First-principles data

gas-phase reaction Mo2F10 → 2 MoF5 by ωB97M-V//PBE0-D3(BJ) (remark: not checked against measurements; a ground state's spin is unsure) => ΔH_diss(298 K) 119.3 kJ/mol
dissociation step Al(N(CH3)2)2I(ad) → Al(N(CH3)2)2(ad) + I(ad) on the Al-terminated γ-TiAl(110) slab by r²SCAN+rVV10//rev-vdW-DF2 (remark: the same calculation in rev-vdW-DF2 missed its lab check; the slab's lower magnetic state isn't used) => barrier height from the adsorbed reactant to the transition state 0.27 eV, transition-state energy relative to the gas-phase reactant -2.83 eV
bare W(110) versus amorphous SiO2 with 4.1 OH per nm², initial uptake of tetrakis(ethylmethylamido)hafnium after the inhibitor butanal (100 Pa; a full layer wherever it stays), precursor at 10 Pa by transition-state theory on r²SCAN+rVV10 (no better than guessing on published processes) (remark: this method missed its lab check on sticking probabilities; first steps on ideal surfaces, not a film's selectivity; one patch of a glass that a learned potential made; the slab has a lower form; this approach missed its lab check on selectivity; uptake on SiO2 may be too high; uptake on W(110) may be too high) => decadic logarithm of the uptake rate ratio r(W(110))/r(SiO2) at 150 °C -25.1, decadic logarithm of the uptake rate ratio r(W(110))/r(SiO2) at 250 °C -22.4, decadic logarithm of the uptake rate ratio r(W(110))/r(SiO2) at 350 °C -20.6
SiHCl3 adsorbed on the hydroxylated α-Al2O3 (0001) surface (15.3 bridging OH nm⁻²), coverage 0.73 per nm², intact by rev-vdW-DF2//r²SCAN+rVV10 (remark: not checked against measurements) => adsorption energy E_ads (negative = exothermic) -0.43 eV
dication [Fe(C2H3N3)(H2O)5]²⁺ in water, octahedral, quintet, ligand bound by 1 ring N, protonated at ring N; ligand, in any protonation state: 1,2,4-triazole by ωB97M-V/SMD//B3LYP-D4 with 12 explicit outer waters => summed IAO partial charge of the outer waters 0.56 e
the reaction dmpd* → CH3C(CH)CHC(CH2)CH3* + H* on Ru(10-15), dmpd: 2,4-dimethylpentadienyl by harmonic transition-state theory on r²SCAN+rVV10//rev-vdW-DF2 (remark: the same calculation in rev-vdW-DF2 missed its lab check on barriers) => log10 k_fwd (s⁻¹) at 200 °C 6.0, log10 k_fwd (s⁻¹) at 300 °C 7.3, log10 k_fwd (s⁻¹) at 400 °C 8.3, log10 of the reverse reaction rate per site in s⁻¹ at unit coverages and 300 °C 8.0
ZrB2 [P6/mmm], dissolved Cu, rich limits set by the pure elements or spontaneous vacancies, ignoring other compounds by DFT-r2SCAN (remark: not checked against measurements; may not be converged with the cell's size; this route is in doubt) => Zr-rich equilibrium activation enthalpy of interstitial diffusion, with its most stable site as the zero of energy 8.31 eV, B-rich equilibrium activation enthalpy of interstitial diffusion, with its most stable site as the zero of energy 7.36 eV
gas-phase silyl-transfer TS leading from the reactants Rh(CH2CHCH2)3 and SiH2Cl2 to the products Rh(CH2CHCH2)2(SiHCl2) and CH3CHCH2, singlet path by ωB97X-D3(BJ) => r_Rh–C (breaking bond) 2.23 Å, Mayer bond order of the breaking Rh–C bond 0.69, r_H–Si (breaking bond) 1.99 Å, Mayer bond order of the breaking H–Si bond 0.26, forming Rh–Si bond length 2.29 Å, MBO of the forming Rh–Si bond 0.78